Simulation summary

Task: estimate the DD-r²SCAN + one-dimensional multiphonon theory with HSE06 coupling result for the (W(Hf) + V(O)) complex in monoclinic HfO2 (3-fold Hf-coordinated O site, mean distance 2.08 Å, total magnetic moment 1 μB for q = +3 and 2 μB for q = +2) (remark: the spin is unsure; the pair isn't bound at some charges; from an extrapolated curve; other routes probably dominate; such values missed their lab check badly, and real capture can be far faster).
Answer: electron capture cross-section σn at 300 K via direct multiphonon emission, defect charge q = +3 before capture 4.6e-24 cm²

Task: estimate the LAK on r²SCAN geometries result for an O atom (bonded to 1 In, 1 Ga and 2 Zn; 2.98 Å from the defect) at an O vacancy holding one H (charge -1; as H on metal; the missing O was bonded to 2 In and 2 Zn; nearest metals Zn at 1.9 Å, In at 2.1 Å, Zn at 2.7 Å, In at 3.0 Å and Ga at 3.2 Å) in a-InGaZnO (In:Ga:Zn = 1:1:2) (remark: such values missed their lab check; a learned potential made the glass; metals trap two of the electrons, and in HSE06 such forms are almost never as stable as charge +1).
Answer: NQCC C_Q for ¹⁷O -2.07 MHz